At the r²SCAN level, a Ti substitutional on Ga in GaAs (charge state +1) (remark: such values missed their lab check; one k-point can split like atoms by about 0.3 eV) shows an As 3d ΔBE (initial state, defective minus perfect crystal, 4-atom average at 2.5 Å from the defect center) of 0.14 eV.

At the r2SCAN+rVV10 level, the reaction OH* + MeSO3H → O3SMe* + H2O (surface group's replacement) on hydroxylated beta-Ga2O3 (010) surface with 5.8 terminal and 5.8 bridging OH groups per square nanometre (1.37 nm² supercell) (remark: not checked against measurements) shows an E_ads of the unreacted molecule (negative = bound) of -1.15 eV, an energy of reaction between isolated reactants and isolated products of -0.90 eV, a reaction energy ΔE, separated reactants → adsorbed products (before desorption) of -1.74 eV and an energy needed to release the adsorbed product into the gas phase of 0.84 eV.

According to r2SCAN on r2SCAN+rVV10 geometries, the reaction Si-N + CH3OH → Si-OCH3 + H-N of one molecule with one Si-N bond in amorphous Si36N22C28H54 (SiCN:H, [H] = 39 at.%) (one representative scissile bond of 1.72 Å making angles of 113° and 121° at N, first shells: 2 N and 2 C around the attacked Si, 3 Si around the leaving N) (remark: the same calculation in r2SCAN+rVV10 missed its lab check on reaction energies; the glass is a bond-switching model; the attacked bond doesn't fully break) has a ΔrE relative to the infinitely separated molecule and glass, negative if exoergic of 1.61 eV.

According to r²SCAN, calcium- and titanium-codoped wurtzite AlN, with 8.33% and 8.33% of cation sites occupied, respectively ((0001) film, +3% epitaxial strain, one Al40Ca4Ti4N48 SQS supercell) (remark: the same calculation in r2SCAN+rVV10 missed its lab check) has an ε∞,⊥ of 4.78 and an ion-clamped dielectric constant parallel to c of 5.04.

At the harmonic transition-state theory on rev-vdW-DF2 level, the reaction Mo((CH3)3CNH)(NH)* → Mo((CH3)3CNH)N* + H* on Mo/N-terminated β-Mo2N(001) (remark: this method missed its lab check on barriers) shows a log10 k_fwd (s⁻¹) at 200 °C of 1.5, a log10 k_fwd (s⁻¹) at 300 °C of 3.6, a log10 k_fwd (s⁻¹) at 400 °C of 5.0 and a log10 of the reverse reaction rate per site in s⁻¹ at unit coverages and 300 °C of 3.9.

At the r2SCAN+rVV10 level, vacancy-compensated, anion-doped Pca2₁ HfO2 with N on 3.12% of anion sites and 1.56% of O sites empty (fully relaxed Hf32O61N2 supercell) shows an effective coordination number of hafnium of 6.7, a mean bond distance of Hf to its bonded neighbours of 2.131 Å, an effective coordination number of oxygen of 3.4, a mean bond distance of O to its bonded neighbours of 2.130 Å, an effective coordination number of nitrogen of 3.8 and a mean bond distance of N to its bonded neighbours of 2.119 Å.

At the r²SCAN level, an unsupported nanowire of diameter 0.82 nm with its axis along [110], made of WSi2 (I4/mmm) (periodic W6Si12 cell of 18 atoms, current parallel to the wire, at 300 K) (remark: not checked against measurements; partly reconstructed from the ideal cut) shows a G_ball of 4.11 G₀, a ballistic conductance normalised to cross-sectional area of 0.599 ×10¹⁵ S/m², a per-area ballistic conductance ratio (G/A)/(G/A)_bulk of 4.57 and a bulk-normalized conductivity (CRTA, same τ as bulk) of 2.67.

At the scalar-relativistic r2SCAN level, the isolated neutral B–Bi diatomic system (most stable electronic state found) shows an ε_HOMO(R = 0.2 Å) of -2.74 eV, an ε_HOMO(R = 0.25 Å) of -2.89 eV, an ε_HOMO(R = 0.3 Å) of -3.52 eV, an ε_HOMO(R = 0.35 Å) of -4.16 eV, an ε_HOMO(R = 0.4 Å) of -4.36 eV and an ε_HOMO(R = 0.45 Å) of -4.56 eV.

At the CCSD(T)//ωB97X-D3(BJ) level, the WOBr3 + Br channel of gas-phase WOBr4 dissociation (remark: not checked against measurements; some of this molecule's thresholds have a large triples correction) shows an energy required to break the bond at T = 0 K of 2.06 eV.

According to DD-RSH-CAM, a P substitutional on Hf in ferroelectric orthorhombic HfO2 has a shortest P–O bond length, q = +1 of 1.53 Å, a displacement of P from the lattice site in charge state +1 of 0.78 Å, a shortest P–O bond length, q = -1 of 1.62 Å and a displacement of P from the lattice site in charge state -1 of 0.61 Å.

At the RPBE + Boltzmann transport with electron-phonon scattering level, InAuLi2 (F-43m) (remark: the same calculation in r2SCAN missed its lab check; the phonons aren't converged) shows a resistivity due to electron-phonon scattering at 295 K of 12.3 μΩ cm and a phonon-limited electron mean free path at 295 K, calculated as ρλ divided by the phonon-limited resistivity of 8.44 nm.

According to r2SCAN+rVV10, cubic rocksalt (B1) ZnO with 8.33% cadmium substitution on the cation sublattice (0 GPa, Zn44Cd4O48 quasirandom supercell, single configuration) (remark: not checked against measurements) has a unit-cell parameter a of 4.295 Å.

According to a collision-limit estimate on r2SCAN-D4//PBE0-D3(BJ), the gas-phase reaction Zr(OEt)4 → Zr(OEt)3 + OEt (remark: not checked against measurements) has an upper limit of log10 k∞ (k∞ in s⁻¹) at 200 °C of -27.7, an upper limit of log10 k∞ (k∞ in s⁻¹) at 300 °C of -19.0 and an upper limit of log10 k∞ (k∞ in s⁻¹) at 400 °C of -13.0.

At the r2SCAN + spin-orbit coupling level, fcc Ca (Fm-3m) (remark: not checked against measurements) shows a resistivity–mean free path product, constant-λ approximation of 12.7 ×10⁻¹⁶ Ω m².

At the RPBE//rev-vdW-DF2 level, dissociation of adsorbed SiH2F into adsorbed SiH2 and an adsorbed F atom on Si-terminated MnP-type RhSi(011) (axes b < a < c) (remark: not checked against measurements) shows a ΔE_rxn (species adsorbed separately) of -0.22 eV.

At the LAK on r2SCAN geometries level, an In atom (bonded to 6 O; 3.84 Å from the defect) at interstitial H (charge -1; as H on metal; nearest metals Ga at 1.5 Å, In at 2.3 Å, In at 2.5 Å, In at 3.3 Å and Ga at 3.4 Å) in amorphous In-Ga oxide (In:Ga = 3:1) (remark: such values missed their lab check, which had only other elements; a learned potential made the glass; usually not the lowest form at this charge; includes a lasting rearrangement of the glass) shows a ¹¹⁵In NQCC (C_Q) of -129 MHz.